Calculated properties

Formula & Case & Method & Remark & Result \\
\hline
aqueous-phase silicon–oxygen bond cleavage by HF2⁻ in hydrogen silsesquioxane modeled as the SiH(OH)2–OSiH3 cluster & 3 further explicit waters, etchant at 1 mol/L, associative path & r2SCAN-D4/SMD//B3LYP-D4 & this method missed its lab check & Gibbs free energy of association of the separated reactants into the reactant complex at 25 °C 4.8 kJ/mol; activation free energy from the separated reactants to the first transition state (Si–F bond formation) at 25 °C 30.3 kJ/mol; ΔG(separated reactants → intermediate adduct) at 25 °C 20.8 kJ/mol; ΔG‡ of the second TS (Si–O scission with H transfer, 25 °C) measured from the separated reactants 23.9 kJ/mol; G(product complex) − G(separated reactants) at 25 °C -1.0 kJ/mol \\
Si–O bond cleavage in Si(OH)2F-OSiH3 (SiO2 cluster model) by HF with acetic acid in aqueous solution & 3 further explicit waters, etchant at 1 mol/L, its parts already together, associative path & ωB97M-V/C-PCM//B3LYP-D4 & this method missed its lab check & Gibbs free energy of association of the separated reactants into the reactant complex at 25 °C 29.9 kJ/mol; activation free energy from the separated reactants to the first transition state (Si–F bond formation) at 25 °C 51.5 kJ/mol; Gibbs energy change from the separated reactants to the first intermediate (adduct) at 25 °C 21.1 kJ/mol; Gibbs free energy change from the isolated reactants to the second transition state (hydrogen transfer) at 25 °C 38.3 kJ/mol; ΔG of the second intermediate vs. separated reactants (adduct, 25 °C) 34.2 kJ/mol; free energy at 25 °C of the third activated complex (cleavage of the Si-O bond) with the separated reactants taken as zero 31.8 kJ/mol \\
Si-N bond breaking by OH⁻(aq) in SiCN modeled as a Si(CH3)3-NHSiH3 cluster & 3 further explicit waters, etchant at 1 mol/L, associative path & ωB97M-V/C-PCM//B3LYP-D4 & this method missed its lab check & Gibbs free energy of association of the separated reactants into the reactant complex at 25 °C 30.8 kJ/mol; activation free energy from the separated reactants to the first transition state (Si–O bond formation) at 25 °C 87.4 kJ/mol; ΔG(separated reactants → intermediate adduct) at 25 °C 81.5 kJ/mol; ΔG‡ of the second TS (Si–N scission with H transfer, 25 °C) measured from the separated reactants 95.0 kJ/mol; G(product complex) − G(separated reactants) at 25 °C -12.8 kJ/mol \\
aqueous cleavage of the Sn-O bond of Sn(OH)3-OGa(OH)2(H2O) (a cluster model of an oxide of In, Ga, Zn or Sn, such as IGZO or ITO) by acid hydrolysis with H3O⁺ & 3 further explicit waters, etchant at 1 mol/L, hydrolysis & LC-ωPBE-D3(BJ)/SMD//B3LYP-D4 & this method missed its lab check; includes the metal's uptake of water; the metal may hold too few waters; forms with a further bridge, which can be much lower, were left out & Gibbs free energy of association of the separated reactants into the reactant complex at 25 °C -61.1 kJ/mol; Gibbs energy of the transition state relative to the separated reactants (Sn-O breaks and H transfer, 25 °C) -20.2 kJ/mol; G(product complex) − G(separated reactants) at 25 °C -53.7 kJ/mol \\
aqueous cleavage of the Si-O bond of SiF3-OSO2OH (a cluster model of SiO2 in sulfuric acid) by HF & 3 further explicit waters, etchant at 1 mol/L, associative path & ωB97M-V/C-PCM//B3LYP-D4 & this method missed its lab check & Gibbs free energy of association of the separated reactants into the reactant complex at 25 °C -21.8 kJ/mol; free energy of activation from the separated reactants to the first transition state at 25 °C (Si–F bond formation with 2 hydrogen transfers) 6.8 kJ/mol; ΔG(separated reactants → intermediate adduct) at 25 °C -18.7 kJ/mol; G(product complex) − G(separated reactants) at 25 °C -18.6 kJ/mol \\
the aqueous cleavage of the Si-Si bond of SiH3-SiH3 (a cluster model of silicon) by water (helped by H3PO4) & 3 further explicit waters, etchant at 1 mol/L, direct path with no adduct & LC-ωPBE-D3(BJ)/SMD//B3LYP-D4 & this method missed its lab check & Gibbs free energy of association of the separated reactants into the reactant complex at 25 °C 24.7 kJ/mol; Gibbs free energy of TS1 (Si–O formation, Si–Si cleavage and H transfer) relative to the separated reactants at 25 °C 153.6 kJ/mol; relative free energy of the post-cleavage intermediate carrying a new group on its center (25 °C, sum of isolated reactants set to zero) 139.0 kJ/mol; ΔG(separated reactants → TS2) at 25 °C with 3 H transfers in TS2 150.6 kJ/mol; G(product complex) − G(separated reactants) at 25 °C -40.2 kJ/mol \\
Ge–Ge bond-breaking reaction of F⁻ with Ge(SiH3)2(OH)-GeH3, a cluster model for SiGe, in water & 3 further explicit waters, etchant at 1 mol/L, direct path with no adduct & r2SCAN-D4/SMD//B3LYP-D4 & this method missed its lab check & Gibbs free energy of association of the separated reactants into the reactant complex at 25 °C 21.0 kJ/mol; relative free energy of the post-cleavage intermediate carrying a new group on its center (25 °C, sum of isolated reactants set to zero) 108.0 kJ/mol; Gibbs free energy change from the isolated reactants to the second transition state (hydrogen transfer) at 25 °C 113.4 kJ/mol; G(product complex) − G(separated reactants) at 25 °C 42.7 kJ/mol \\
aqueous cleavage of the B-O bond of [B(OH)F2-OSiH3]⁻ (a cluster model of borosilicate glass) by HF with H3O⁺ & 3 further explicit waters, etchant at 1 mol/L, its parts already together, dissociative path & ωB97M-V/C-PCM//B3LYP-D4 & this method missed its lab check & Gibbs free energy of association of the separated reactants into the reactant complex at 25 °C -13.1 kJ/mol; Gibbs energy of the first transition state relative to the separated reactants (B-O breaks and 2 H transfers, 25 °C) 19.6 kJ/mol; intermediate-state free energy ΔG measured from the separate reactants at 25 °C (bond ruptured, nothing bound in its place) 13.6 kJ/mol; G(product complex) − G(separated reactants) at 25 °C -29.9 kJ/mol \\
water-induced Si–Cl bond scission in the SiH2(SiH3)–Cl cluster model of post-halogen-etch Si in aqueous media & 3 further explicit waters, in pure water, associative path & DLPNO-CCSD(T)/CBS//B3LYP-D4 plus ωB97M-V/SMD solvation & this method missed its lab check & Gibbs free energy of association of the separated reactants into the reactant complex at 25 °C 23.8 kJ/mol; ΔG(separated reactants → intermediate adduct) at 25 °C 23.7 kJ/mol; relative Gibbs energy of TS2 at 25 °C (Si-Cl cleavage and 2 H transfers, separated reactants set to zero) 35.4 kJ/mol; G(product complex) − G(separated reactants) at 25 °C 10.0 kJ/mol \\
the aqueous oxidation of the Si-Ge bond of SiH2(GeH3)-GeH3 (a cluster model of SiGe) by H2O2 with H3O⁺ & 3 further explicit waters, etchant at 1 mol/L, its parts already together, one-step oxidation & ωB97M-V/C-PCM//B3LYP-D4 & this method missed its lab check & Gibbs free energy of association of the separated reactants into the reactant complex at 25 °C 32.3 kJ/mol; Gibbs energy of the transition state relative to the separated reactants (Si-O forms, Ge-O forms, Si-Ge breaks, O-O breaks and 2 H transfers, 25 °C) 137.3 kJ/mol; G(product complex) − G(separated reactants) at 25 °C -403.4 kJ/mol \\
reaction of GeF3-H with F⁻ in water that breaks the Ge–H bond & 3 further explicit waters, etchant at 1 mol/L, associative path & PBE0-D3(BJ)/SMD//B3LYP-D4 & this method missed its lab check & Gibbs free energy of association of the separated reactants into the reactant complex at 25 °C 29.1 kJ/mol; ΔG(separated reactants → intermediate adduct) at 25 °C -17.0 kJ/mol; Gibbs energy of the second transition state relative to the separated reactants (Ge-F forms, Ge-H breaks and 3 H transfers, 25 °C) 69.5 kJ/mol; G(product complex) − G(separated reactants) at 25 °C -41.3 kJ/mol \\
neutral aqueous hydrolysis of GaCl2(H2O)–AsH2 (a cluster mimicking GaAs) at the Ga–As bond & 3 further explicit waters, in pure water, hydrolysis & PBE0-D3(BJ)/SMD//B3LYP-D4 & this method missed its lab check; includes the metal's uptake of water; the metal may hold too few waters & Gibbs free energy of association of the separated reactants into the reactant complex at 25 °C -10.5 kJ/mol; G_rel of the first TS (H transfer) at 25 °C, referenced to the free reactants 47.6 kJ/mol; free-energy change at 25 °C from the separated reactants to the intermediate with the bond unbroken and no new group besides water on the metal 30.2 kJ/mol; Gibbs free energy change ΔG on going from the separated reactants to the second TS (Ga–As scission) at 25 °C 50.1 kJ/mol; G(product complex) − G(separated reactants) at 25 °C 6.0 kJ/mol \\